Calculated properties

1. Pnnm NiSb2(010) on R-3c InF3(01-12): r2SCAN+rVV10 with HSE06 band edges (remark: this method failed a lab check: a barrier's change between two metals on one substrate) Schottky barrier height for electrons 0.991 eV, Schottky barrier height for holes 5.45 eV
2. ML MoSSe (Se side down) supported on VS2: r2SCAN+rVV10 with HSE06 band edges (remark: this method failed a lab check: a barrier's change between two contacts, against spectra) Schottky barrier height for electrons 1.68 eV, Schottky barrier height for holes 0.269 eV